First-principles data

- Sc2YInO6 [R3]: DFT-PBE (remark: doubtful: it includes the strain energy of another functional's geometry) enthalpy of mixing ΔH_mix from the R32 end members ScInO3 and ScYO3 -1.973 meV atom⁻¹
- LiZrSiP [P4/nmm], (100) surface, 5.3 Å film: DFT (LDA) surface energy per unit area 2.19 J/m^2
- Ga3AlPSb3 [Cm]: DFT-PBE bulk modulus B0 50 GPa
- fluorite-type Al2Cu [Fm-3m]: DFT-PBE density of states within about 0.4 eV of the Fermi energy 0.306 states/eV per atom